Simulation summary

Within r2SCAN, LaIrGe in I41md is found to have a net magnetic moment μ of 0.00 μB per atom.

Within r2SCAN, a MnFe2Co4Ge(114) slab in I4/mmm, No. 139 is found to have a WF of 4.73 eV.

wurtzite CdO in P63mc was studied in r2SCAN, where its lattice thermal conductivity along the most conductive direction at 300 K (BTE, r2SCAN) equals 17.42 W/m-K.

Sc3SbTe2 in R-3m, No. 166 was studied in r²SCAN+rVV10, where its volume equals 25.3 Å3/atom.

Within HSE06, Al8GeO14 in Pmc2_1, No. 26 is found to have a computed Eg of 3.87 eV.

Within HSE06 with spin-orbit coupling where it matters, averaged at 300 K, over all directions, Ga4Se3S in P63mc is found to have an average effective mass of holes with the HSE06 hybrid functional of 0.43 m_e.

CaBeGe in P-6m2, No. 187 was studied in r2SCAN, where its spin polarization P of the electric current (P < 0 for minority spin) equals 0.00 %, its minimum plasma energy ħω_p over all directions equals 2.46 eV, its largest plasma energy ħω_p along any direction equals 3.74 eV, its resistivity scaling figure of merit ρ0 × λ equals 23.4 10⁻¹⁶ Ω m², its best-axis ρλ product equals 20.2 10⁻¹⁶ Ω m² and its ρλ along the worst axis equals 34.0 10⁻¹⁶ Ω m².

Mg4Hg3Ga in P4/mmm, No. 123 was studied in r²SCAN+rVV10, where its bulk elastic modulus equals 58 GPa.

Ca2Al2O5 in Ima2 was studied in r2SCAN, where its electronic contribution to the dielectric constant equals 3.21, its lowest zone-centre optical mode frequency equals 162 cm-1 and its highest optical phonon frequency for q → 0 including the nonanalytic term equals 901 cm-1.

Within r²SCAN+rVV10, ThSb2 in P4/nmm, No. 129 is found to have an E_f of -0.93 eV per atom.

BiS2 in C2/m, No. 12 (scheme: MBD-FI, parts: layers) was studied in HSE06+MBD-FI (on r²SCAN+D4's structures), where its interlayer binding energy (HSE06+MBD-FI) equals 20.3 meV/Å^2.

Within r²SCAN+rVV10, ordered Mg0.5Zn0.5Te0.5S0.5 in R3m, No. 160 is found to have an E_f of -1.04 eV per atom.

NaSbI4 in C2/m, No. 12 was studied in r²SCAN+rVV10, where its κph,a (300 K, r2SCAN BTE) equals 0.39 W/m-K, its b-axis κl at T = 300 K obtained by solving the BTE with the r²SCAN functional equals 1.50 W/m-K, its κph ∥ c (300 K, BTE, r2SCAN) equals 0.62 W/m-K, its thermal-conductivity-weighted median phonon mean free path at 300 K from r2SCAN BTE calculations equals 8.5 nm, its mean κ_lat at 300 K with no phonon–isotope scattering (r2SCAN phonon BTE) equals 0.82 W/m-K and its Γ_4ph/Γ_total of heat-carrying phonons at 300 K (r2SCAN, BTE) equals 14.1 %.

calcite-type FeBO3 was studied in r²SCAN+U, where its elastic shear modulus equals 104 GPa and its Young's modulus of elasticity equals 264 GPa. When FeBO3 (R-3c) is measured, the shear modulus is 115.1 GPa (trigonal, 298 K, Hill average of single-crystal stiffnesses, Brillouin scattering).

Within r²SCAN+U, CaNiSi2O6 clinopyroxene is found to have an absolute ratio of negative- to positive-Grüneisen mode contributions to thermal expansion at 300 K, calculated with r²SCAN+U of 0.00 % and a fully quasiharmonic direction-averaged coefficient of linear thermal expansion at 300 K (r²SCAN+U) of 8.2 ×10⁻⁶ K⁻¹.

Ca3RhC4 in Immm, No. 71 was studied in r2SCAN, where its spectral width of the transparent region above the lowest plasmon frequency equals 0.00 eV, its bandwidth of hyperbolic dispersion equals 0.44 eV, its C* (CIE L*C*h) equals 4, its L* equals 64, its a* (redness/greenness) equals 2 and its b* equals -3.

Within HSE06, stannite CuZn2GaS4 is found to have a computed smallest valence-to-conduction band separation at the same k-point of 2.64 eV.

Hg7In in Fm-3m was studied in the RPA on the volume (on r²SCAN's orbitals), where its volume in the random-phase approximation equals 26.46 Å3/atom.

Within HSE06, Na2CdSn3O8 in R-3m is found to have an E_f of -1.62 eV per atom.

Within r²SCAN+rVV10, Ba3Ge2B6O16 in P-1, No. 2 is found to have a bulk elastic modulus of 85 GPa.

Within Meep, on r²SCAN, LaMn2Si2 in I4/mmm, No. 139 is found to have a WGP extinction ratio at 365 nm of 27.2 dB and a 365 nm transmittance as a wire-grid polarizer of 65 %.

Sc2OSe2 in Pnma, No. 62 (temperature: 300) was studied in r2SCAN, where its lattice thermal conductivity along the most conductive direction at 300 K (BTE, r2SCAN) equals 7.40 W/m-K, its mean κ_lat at 300 K with no phonon–isotope scattering (r2SCAN phonon BTE) equals 4.55 W/m-K, its Γ_4ph/Γ_total of heat-carrying phonons at 300 K (r2SCAN, BTE) equals 6.3 %, its thermal-conductivity-weighted median phonon mean free path at 300 K from r2SCAN BTE calculations equals 43.3 nm, its κph,a (300 K, r2SCAN BTE) equals 2.83 W/m-K and its b-axis κl at T = 300 K obtained by solving the BTE with the r²SCAN functional equals 7.40 W/m-K.

BiFeO4 in I4_1md, No. 109 was studied in Meep, on r²SCAN+U with the gap of HSE06, where its WGP extinction ratio at 365 nm equals 8.4 dB and its 365 nm transmittance as a wire-grid polarizer equals 81 %.

ordered MgSn0.5Si0.5P2 in I-4, No. 82 was studied in HSE06, where its computed Eg equals 2.32 eV.

Tl2ZnSnTe4 in I-42m, No. 121 was studied in HSE06, where its computed Eg equals 0.78 eV.

Within HSE06, Sr2GaTaO6 in I4/m, No. 87 is found to have a κL along the highest-κL direction (BTE, HSE06, 300 K) of 4.66 W/m-K and a HSE06 isotope effect P = κ_pure/κ_nat − 1 on the lattice thermal conductivity at 300 K of 0.18 %.

BaSb in P-62m, No. 189 was studied in r2SCAN, where its bulk elastic modulus equals 30 GPa.

Within r²SCAN+rVV10, a Ti3SnO8(021) slab in P2, No. 3 is found to have a surface energy per unit area of 1.52 J m⁻².

Within r2SCAN, a Lu2Co12P7(20-21) slab in P-6, No. 174 is found to have a surface energy per unit area of 2.06 J m⁻².

Within HSE06, LaWBO6 in P2_1, No. 4 is found to have a computed smallest valence-to-conduction band separation at the same k-point of 5.89 eV, a density of 6.18 g/cm³ and an E_compound − E_competing phases of 13 meV/atom.

MgFeBr4 in R-3m was studied in r²SCAN+U (remark: the magnetic order is undecided), where its largest atom-resolved magnetic moment equals 3.66 μ_B, its saturation magnetic polarisation Js equals 0.28 T and its magnetic energy difference ΔE = E_other − EFM (lowest-energy other order) equals 0.0 meV per magnetic atom.

Within r2SCAN, Ta3Si in P4_2/n, No. 86 is found to have a bandwidth of hyperbolic dispersion of 0.00 eV, a C* (CIE L*C*h) of 3, a L* of 78, an a* (redness/greenness) of 0.00, a b* of 3 and a lowest of the three principal plasma energies of 1.63 eV.